Calculations on monoclinic MgRbCsBr₄ in P2₁/m with r2SCAN+rVV10 shifted to the HSE06 gap yield a refractive index at long wavelengths of 1.68, an electronic permittivity of 2.81, a refractive index at 589 nm of 1.70, a birefringence at long wavelengths of 0.011, a birefringence at 589 nm of 0.011 and a Abbe number of 38.

With r2SCAN+rVV10, we obtain for tetragonal Sr₂Sb₂Te in I4/mmm a colour CIELAB (L*) of 73, a colour CIELAB (a*) of 10, a colour CIELAB (b*) of 34 and a colour CIELAB (C*) of 36.

Calculations on tetragonal Ga₄InAg₁₅ in P4/mmm with r2SCAN yield a states at the Fermi level per eV per atom of its element (Ag 4d) of 0.052, a states at the Fermi level per eV per atom of its element (In 5s) of 0.11, a states at the Fermi level per eV per atom of its element (In 5p) of 0.52, a states at the Fermi level per eV per atom of its element (Ga 4s) of 0.11 and a states at the Fermi level per eV per atom of its element (Ga 4p) of 0.60.

With r2SCAN, we obtain for monoclinic Y₂GeRuO₈ in C2 an electron density of states mass of 5.3 m_e, an effective density of conduction states at 300 K of 3.1e+20 per cm³, a distance to the next conduction band of its spin of 0.16 eV, a hole mass of 5.5 m_e, a hole density of states mass of 5.1 m_e and an effective density of valence states at 300 K of 2.9e+20 per cm³.

Calculations on Hf2MoPt in Fm-3m with r2SCAN (remark: metallic, and in good metals electrons carry most of the heat) yield an electronic thermal conductivity by Wiedemann Franz at 300 K of 56 W/(m K), a bulk over shear modulus of 2.11, a longitudinal sound speed of 4.52 km/s, a transverse sound speed of 2.44 km/s, a mean sound speed of 2.72 km/s, a Debye temperature of 310 K and a minimum lattice thermal conductivity of 0.77 W/(m K).

With r2SCAN+rVV10 shifted to the HSE06 gap, we obtain for trigonal PuLiKBr₆ in P3̄1c a computed onset above band gap of 0.09 eV, an onset of direct absorption at 10 per μm of 3.03 eV, a direct absorption at 589 nm of 0.00 per μm and an efficiency of an ideal solar cell 0.5 μm thick by direct absorption of 13.9 %.

With r2SCAN, we obtain for tetragonal AlSc₈ in I4/mmm a mean Bader charge (Al) of -2.43 e.

Calculations on monoclinic VB₂O₄ in C2/c with r2SCAN+U yield a shear modulus of 132 GPa, a Young's modulus of 325 GPa, a Poisson ratio of 0.23, a density of 4.04 g/cm³, a hydrostatic bulk modulus of 202 GPa and a universal anisotropy index of 0.37.

Calculations on MgZn7 in Fm-3m with r2SCAN yield a bulk modulus of 76 GPa.

With r2SCAN+rVV10, we obtain for CsYbS2 in R-3m a bulk over shear modulus of 1.69, a longitudinal sound speed of 3.84 km/s, a transverse sound speed of 2.21 km/s, a mean sound speed of 2.45 km/s, a Debye temperature of 241 K and a minimum lattice thermal conductivity of 0.50 W/(m K).

With r2SCAN, we obtain for Sr2Ni9Ge in Cmmm a mean Bader basin volume (Sr) of 16.0 Å³, a mean Bader basin volume (Ni) of 13.7 Å³ and a mean Bader basin volume (Ge) of 16.7 Å³.

With r2SCAN+rVV10, we obtain for CsAgInBr6 in C2 a formation energy of -0.98 eV per atom.